First-principles data

monoclinic Ga2S2Se (space group Cc)
functional: PET-OMat-S (machine-learned potential)
volume: 24.4 Å³/atom

Hf2N2Se (space group Immm)
functional: hybrid DFT (HSE06)
volume: 17.3 Å³/atom

tetragonal CsCdP (space group P4/nmm)
functional: PBEsol+D3(BJ)
volume: 26.7 Å³/atom

cubic Ba2SnNbO6 (space group Fm-3m)
functional: OFR2
volume: 14.8 Å³/atom

tetragonal RuRh2Zn (space group P4/mmm)
functional: SCAN
volume: 13.4 Å³/atom

rhombohedral ordered In0.25Ga0.75P0.5As0.5 (space group R3m)
functional: DFT (LDA)
volume: 22.2 Å³/atom

monoclinic Cu2HgGeS2Te2 (space group C2), +2% biaxial strain in the (010) plane
functional: PET-OMat-S (machine-learned potential)
volume: 25.0 Å³/atom

hexagonal Nb4VCN4 (space group P-6m2)
functional: hybrid DFT (HSE06)
volume: 10.3 Å³/atom